Computed values

- low-density non-crystalline InGaZnO₄ (mass density 5.24 g/cm³), O atom (of a hydroxyl; neighbours In at 2.20 Å (which has 6 O), In at 2.22 Å (6 O), In at 2.22 Å (6 O); H at 0.982 Å; 0.98 Å from the defect) at interstitial H (charge +1; as a hydroxyl; nearest metals Zn at 2.4 Å, Zn at 2.4 Å, In at 2.7 Å, In at 2.7 Å and In at 2.7 Å): r2SCAN (remark: such values missed their lab check; a learned potential made the glass) C_Q(¹⁷O) -5.74 MHz, η_Q 0.41
- amorphous In-Ga-Zn oxide (In:Ga:Zn = 1:1:4), O atom (bonded to 4 Zn at 1.86 to 2.36 Å), defect-free, quenched sample 2: LAK on r²SCAN geometries (remark: such values missed their lab check; a learned potential made the glass) C_Q(¹⁷O) -2.28 MHz
- a-InZnO (In:Zn = 5:1), O atom (bonded to 5 In at 2.18 to 2.58 Å), pristine, quenched model 1: r2SCAN (remark: such values missed their lab check; a learned potential made the glass) C_Q(¹⁷O) -1.80 MHz, η_Q 0.38
- amorphous In-Ga-Zn oxide (In:Ga:Zn = 4:1:1), O atom (bonded to 3 In and 1 Zn; 3.73 Å from the defect) at interstitial H (charge +1; as a hydroxyl; nearest metals Ga at 2.5 Å, In at 2.5 Å, In at 2.5 Å, Zn at 2.7 Å and In at 3.3 Å): r2SCAN (remark: such values missed their lab check; a learned potential made the glass) C_Q(¹⁷O) 2.98 MHz, η_Q 0.88
- a-InGaZnO (In:Ga:Zn = 10:1:1), O atom (bonded to 3 In; 2.09 Å from the defect) at interstitial H (charge -1; as a hydroxyl; nearest metals Zn at 2.5 Å, In at 2.6 Å, In at 2.6 Å, In at 3.0 Å and In at 3.3 Å): LAK on r²SCAN geometries (remark: such values missed their lab check; a learned potential made the glass; it may ionize in a larger cell; metals trap two of the electrons, and in HSE06 such forms are almost never as stable as charge +1) C_Q(¹⁷O) 3.24 MHz
- amorphous In-Ga-Zn oxide (In:Ga:Zn = 5:1:6), O atom (bonded to 1 In, 1 Ga and 1 Zn; 2.83 Å from the defect) at interstitial H (charge -1; as H on metal; nearest metals Zn at 1.7 Å, In at 2.0 Å, In at 2.8 Å, In at 3.0 Å and Zn at 3.1 Å): HSE06 on r²SCAN geometries (remark: such values missed their lab check; a learned potential made the glass; usually not the lowest form at this charge) C_Q(¹⁷O) -3.55 MHz
- a-GaZnO (Ga:Zn = 1:5), O atom (bonded to 4 Zn; 2.88 Å from the defect) at an O vacancy holding one H (charge +1; as H on metal; the missing O was bonded to 2 Ga and 1 Zn; nearest metals Ga at 1.7 Å, Zn at 1.8 Å, Ga at 3.0 Å, Zn at 3.5 Å and Zn at 3.5 Å): r2SCAN (remark: such values missed their lab check; a learned potential made the glass; includes a lasting rearrangement of the glass) C_Q(¹⁷O) 1.34 MHz, η_Q 0.45
- a-InGaZnO (In:Ga:Zn = 4:2:3), O atom (bonded to 1 In and 2 Ga; 3.77 Å from the defect) at an O vacancy holding two H (charge +2; as one H on metal and a hydroxyl; the missing O was bonded to 3 In; nearest metals In at 2.0 Å, In at 2.2 Å, In at 2.2 Å, Ga at 3.0 Å and Zn at 3.1 Å): LAK on r²SCAN geometries (remark: such values missed their lab check; a learned potential made the glass) C_Q(¹⁷O) 4.37 MHz
- a-InGaO (In:Ga = 3:1), O atom (bonded to 4 In at 2.07 to 2.33 Å), pristine, quenched model 1: HSE06 on r²SCAN geometries (remark: such values missed their lab check; a learned potential made the glass) C_Q(¹⁷O) 2.47 MHz
- amorphous Ga₂O₃ (a-Ga₂O₃), O atom (bonded to 3 Ga; 2.90 Å from the defect) at an O vacancy holding one H (charge +1; as H on metal; the missing O was bonded to 3 Ga; nearest metals Ga at 1.9 Å, Ga at 2.2 Å, Ga at 2.3 Å, Ga at 3.3 Å and Ga at 3.7 Å): HSE06 on r²SCAN geometries (remark: such values missed their lab check; a learned potential made the glass) C_Q(¹⁷O) 5.04 MHz
- amorphous In-Ga-Zn oxide (In:Ga:Zn = 2:1:1), O atom (bonded to 3 In at 2.07 to 2.12 Å), defect-free, quenched sample 3: LAK on r²SCAN geometries (remark: such values missed their lab check; a learned potential made the glass) C_Q(¹⁷O) 2.52 MHz
- a-InGaO (In:Ga = 2:1), O atom (bonded to 3 In and 1 Ga at 1.93 to 2.45 Å), pristine, quenched model 2: LAK on r²SCAN geometries (remark: such values missed their lab check; a learned potential made the glass) C_Q(¹⁷O) 3.39 MHz
- a-GaZnO (Ga:Zn = 2:1), O atom (bonded to 2 Ga and 1 Zn at 1.84 to 1.96 Å), pristine, quenched model 1: HSE06 on r²SCAN geometries (remark: such values missed their lab check; a learned potential made the glass) C_Q(¹⁷O) 6.28 MHz
- a-InGaZnO (In:Ga:Zn = 1:2:1), O atom (bonded to 1 In, 1 Ga and 1 Zn; 3.58 Å from the defect) at interstitial H (charge -1; as a hydroxyl; nearest metals Ga at 2.3 Å, In at 2.5 Å, Ga at 2.6 Å, In at 2.8 Å and Ga at 2.9 Å): r2SCAN (remark: such values missed their lab check; a learned potential made the glass; it may ionize in a larger cell; metals trap two of the electrons, and in HSE06 such forms are almost never as stable as charge +1; includes a lasting rearrangement of the glass) C_Q(¹⁷O) 4.52 MHz, η_Q 0.75
- a-InGaZnO (In:Ga:Zn = 1:1:2), O atom (bonded to 1 In, 1 Ga and 2 Zn; 3.86 Å from the defect) at an O vacancy holding two H (charge +2; as one H on metal and a hydroxyl; the missing O was bonded to 1 In and 3 Zn; nearest metals Zn at 2.0 Å, Zn at 2.0 Å, In at 2.1 Å, Zn at 2.4 Å and Zn at 3.6 Å): r2SCAN (remark: such values missed their lab check; a learned potential made the glass) C_Q(¹⁷O) -2.68 MHz, η_Q 0.77
- a-GaZnO (Ga:Zn = 5:1), O atom (bonded to 3 Ga at 1.86 to 1.94 Å), pristine, quenched model 2: HSE06 on r²SCAN geometries (remark: such values missed their lab check; a learned potential made the glass) C_Q(¹⁷O) 6.47 MHz
- a-InZnO (In:Zn = 1:3), O atom (bonded to 4 Zn; 3.58 Å from the defect) at interstitial H (charge -1; as a hydroxyl; nearest metals Zn at 2.0 Å, Zn at 2.2 Å, Zn at 2.6 Å, In at 2.6 Å and Zn at 2.7 Å): LAK on r²SCAN geometries (remark: such values missed their lab check; a learned potential made the glass; it may ionize in a larger cell; metals trap two of the electrons, and in HSE06 such forms are almost never as stable as charge +1) C_Q(¹⁷O) -1.09 MHz
- a-InGaZnO (In:Ga:Zn = 2:1:2), O atom (bonded to 2 Ga and 2 Zn; 3.48 Å from the defect) at interstitial H (charge -1; as a hydroxyl; nearest metals Zn at 2.5 Å, In at 2.6 Å, Ga at 2.6 Å, Zn at 2.6 Å and Zn at 2.7 Å): LAK on r²SCAN geometries (remark: such values missed their lab check; a learned potential made the glass; it may ionize in a larger cell; metals trap two of the electrons, and in HSE06 such forms are almost never as stable as charge +1) C_Q(¹⁷O) 1.57 MHz
- amorphous In-Ga-Zn oxide (In:Ga:Zn = 1:3:6), O atom (bonded to 1 In, 1 Ga and 2 Zn; to 1 In, 1 Ga and 1 Zn without the defect; 2.71 Å from the defect) at an O vacancy holding one H (charge -1; as H on metal; the missing O was bonded to 1 In, 1 Ga and 2 Zn; nearest metals Ga at 1.9 Å, Zn at 2.0 Å, Zn at 2.3 Å, In at 2.9 Å and Zn at 3.5 Å): r2SCAN (remark: such values missed their lab check; a learned potential made the glass; it may ionize in a larger cell; metals trap two of the electrons, and in HSE06 such forms are almost never as stable as charge +1) C_Q(¹⁷O) 4.35 MHz, η_Q 0.44
- a-InGaZnO (In:Ga:Zn = 5:1:3), O atom (bonded to 2 In, 1 Ga and 1 Zn; 3.90 Å from the defect) at an O vacancy (charge +2; the missing O was bonded to 3 In and 1 Zn; nearest metals In at 2.3 Å, In at 2.3 Å, Zn at 2.6 Å, In at 2.6 Å and In at 3.7 Å): LAK on r²SCAN geometries (remark: such values missed their lab check; a learned potential made the glass) C_Q(¹⁷O) -2.68 MHz
- a-InGaZnO (In:Ga:Zn = 2:2:1), O atom (bonded to 2 In and 1 Zn at 1.98 to 2.06 Å), pristine, quenched model 2: HSE06 on r²SCAN geometries (remark: such values missed their lab check; a learned potential made the glass) C_Q(¹⁷O) 5.48 MHz
- a-InGaZnO (In:Ga:Zn = 1:3:2), O atom (bonded to 2 Ga and 1 Zn; 3.59 Å from the defect) at interstitial H (charge -1; as a hydroxyl; nearest metals Zn at 2.4 Å, Zn at 2.5 Å, Ga at 2.5 Å, Zn at 2.8 Å and In at 3.1 Å): r2SCAN (remark: such values missed their lab check; a learned potential made the glass; metals trap two of the electrons, and in HSE06 such forms are almost never as stable as charge +1; includes a lasting rearrangement of the glass) C_Q(¹⁷O) 4.74 MHz, η_Q 0.75
- amorphous In-Ga oxide (In:Ga = 1:2), O atom (bonded to 2 In and 2 Ga; 2.49 Å from the defect) at interstitial H (charge -1; as a hydroxyl; nearest metals Ga at 2.3 Å, Ga at 2.5 Å, In at 2.7 Å, Ga at 2.9 Å and In at 3.1 Å): LAK on r²SCAN geometries (remark: such values missed their lab check; a learned potential made the glass; metals trap two of the electrons, and in HSE06 such forms are almost never as stable as charge +1) C_Q(¹⁷O) 3.34 MHz
- a-InGaZnO (In:Ga:Zn = 3:1:1), O atom (bonded to 2 In and 1 Ga at 1.88 to 2.28 Å), pristine, quenched model 2: r²SCAN with semicore states (remark: such values missed their lab check; a learned potential made the glass) C_Q(¹⁷O) 3.81 MHz